## monoclinic Ti2ScO5 (space group No. 9)
r²SCAN+U results
effective hole mass along a direction tilted 17° from the c axis: 3.9 m_0
hole mass along the b-axis: 7.7 m_0
hole mass 17° off the bc-plane normal: 7.9 m_0

## trigonal HfAl2Sr3O8 (space group No. 164)
r2SCAN meta-GGA results
hole eff. mass (ab plane): 4.6 m_0
c-axis hole effective mass: 11 m_0

## trigonal FrK2YbP2O8 (space group No. 164)
r2SCAN meta-GGA results
hole eff. mass (ab plane): 9.9 m_0
c-axis hole effective mass: 15 m_0

## trigonal PtBaTeO6 (space group No. 149)
r2SCAN meta-GGA results
hole eff. mass (ab plane): 8.6 m_0
c-axis hole effective mass: 5.5 m_0